According to rSCAN, a sheet of zirconium selenide (ZrSe2) has a calculated minimum direct band gap of 1.369 eV.

At the GFN1-xTB (tight binding) level, Ge3Si5 in Cm, no. 8 (P = 2 GPa) shows a mean atomic volume of 22 Å3/atom.

According to GFN1-xTB (tight binding), ZrSSe in C2/m, no. 12 (+0.75% strain applied along the [010] axis) (remark: doubtful: it relaxed to a cell whose proportions differ from the given one's by over 8%) has a lowest zone-center optical phonon frequency (negative if imaginary) of 52.15 1/cm.

At the PBE level, scandium niobium oxide (ScNbO4) in P-4m2, no. 115 (remark: doubtful) shows an average electron effective mass of 0.62 m₀.

At the r2SCAN level, HfSi3C4 in P3m1, no. 156 shows a mean atomic volume of 12 Å3/atom.

At the WC level, Ti3W3C5 in Cm (+0.8% biaxial strain in the (001) plane) shows a density of states within about 0.4 eV of the Fermi energy of 0.362 states/eV per atom.

According to PBEsol, lead cadmium selenide (PbCdSe2) in Cm, no. 8 has an E_f of -0.5 eV atom⁻¹.

At the GFN1-xTB (tight binding) level, tin germanide (Sn7Ge) in P-43m, no. 215 ((110) biaxial strain, ε = +0.75%) shows a strain energy of 1.146 meV atom⁻¹ and an average in-plane stress (tensile positive) of 0.685 GPa.

At the r2SCAN level, Al2NP in P3m1 shows a polycrystalline shear modulus in the Voigt-Reuss-Hill approximation of 67.88 GPa, an E_Hill of 171.8 GPa, a C11 of 209.4 GPa, a C12 of 74.77 GPa, a C13 of 64.84 GPa and a C33 of 276.2 GPa.

At the SevenNet-l3i5 (machine-learned potential) level, yttrium niobium oxide (YNbO4) in P21, no. 4 shows a lowest zone-center optical phonon frequency (negative if imaginary) of 79.56 1/cm.

According to HSE06@PBE, tin hafnium nitride (SnHf5N8) in F-43m, no. 216 has a calculated energy gap of 2.0 eV.

At the SevenNet-l3i5 (machine-learned potential) level, PbGeTi2O6 in P4/mmm, no. 123 shows a lowest zone-center optical phonon frequency (negative if imaginary) of -240.6 1/cm.

According to rev-vdW-DF2, TiMoTe4 in P-3m1 has an E_f of -0.4 eV atom⁻¹.

According to PBE0, Ce2NAs in P3m1 has a magnetization M of 0.5 μB per atom.

According to LDA, TiSnS3Te in P3m1, no. 156 (remark: doubtful: it includes the strain energy of another functional's geometry) has an E_f of -0.8 eV atom⁻¹.

At the LDA level, magnesium scandium gallium oxide (Mg2ScGa3O8) in Cm, no. 8 (+1.5% equibiaxial strain in (001), other strain components zero) shows an average electron effective mass of 0.28 m₀.

At the RPBE level, hafnium tungsten oxide (HfWO4) in P4/mmm, no. 123 ((110) biaxial strain, ε = +3%) shows a density of states within about 0.2 eV of the Fermi energy of 0.946 states/eV per atom, a strain energy of 29.79 meV atom⁻¹ and an average in-plane stress (tensile positive) of 15.08 GPa.

According to PBE, Al2PAs in P213, no. 198 (remark: without LO-TO splitting) has a maximum zone-center phonon frequency (no LO-TO splitting) of 409 1/cm.

According to LDA (VWN), Fe7Ni in C2/m (+1.6% uniaxial strain along [100]) has a density of states within about 0.2 eV of the Fermi energy of 1.017 states/eV per atom, a spin polarization near EF of -1.36 % and a highest spin moment of any atom of 2.446 μB.

According to SevenNet-0 (machine-learned potential), Mg3ZnO4 in Pm-3m has a longitudinal sound speed in the polycrystalline material of 7.753 km/s, an isotropic aggregate VS of 4.359 km/s and a Debye temperature (elastic) of 675.0 K.

At the LDA (VWN) level, vanadium iodide (VI2) in P-3m1, no. 164 shows a magnetization M of 1.0 μB per atom.

At the MACE-MPA-0 (machine-learned potential) level, barium strontium titanium oxide (Ba2SrTi3O9) in P4/mmm, no. 123 (-1% strain applied along the [001] axis) shows a mean atomic volume of 13 Å3/atom.

At the PBEsol level, Cd2SSe in R3m, no. 160 shows an E_f of -0.6 eV atom⁻¹.

According to PBEsol, cubic Laves phase YAl2 has a mean atomic volume of 20 Å3/atom.

At the PBE level, Ni2AsSb in P-6m2, no. 187 shows an E_f of -0.3 eV atom⁻¹.

According to PBE, V3GeS4O in P-6m2, no. 187 has a mean atomic volume of 17 Å3/atom.

At the MACE-MPA-0 (machine-learned potential) level, WMoGe2Si2 in P4/mmm, no. 123 shows an E_f of -0.2 eV atom⁻¹.

According to PBEsol, Li2AgHF2 in P-3m1, no. 164 has a mean atomic volume of 10 Å3/atom.

At the PBE level, cubic perovskite KNbO3 (in the unit cell of RbNbO3) shows a mean nearest-neighbour distance of 2.203 angstrom and an average distance from the K site to its 12 nearest neighbors of 2.877 angstrom.

According to PBEsol, yttrium gallium nitride (YGa3N4) in R-3m, no. 166 (remark: doubtful: it includes the strain energy of another functional's geometry) has an E_f of -0.7 eV atom⁻¹.

According to LDA, rhenium boride (ReB4) in Immm, no. 71 has a calculated energy gap of 0.0 eV.

At the PBEsol level, Li2AuSn in F-43m shows a calculated energy gap of 0.0 eV.